{"formula": "V2O3F3", "sg": "P1", "xc": "HSE06", "size of the largest magnetic moment inside any vanadium atomic sphere [μB]": 0.76, "size of the largest magnetic moment inside any oxygen atomic sphere [μB]": 0.13}
{"formula": "C4H4ILiO5", "sg": "P21/c", "xc": "r2SCAN+rVV10", "valence-band density-of-states effective mass [m_e]": 5.6, "effective density of states in the valence band at room temperature [per cm³]": 3.3e+20, "energy offset between the first and second valence bands [eV]": 0.00}
{"formula": "Rh3PrC", "sg": "Pm-3m", "xc": "r2SCAN", "interband ε2 at 3 eV": 17, "interband ε2 at 5 eV": 11}
{"formula": "FeTi4Te8", "sg": "C2/m", "xc": "r2SCAN+rVV10", "magnitude of the Fe spin magnetic moment with spin-orbit coupling [μB]": 3.07, "net spin moment μS from a spin-orbit calculation [μB per formula unit]": 0.54}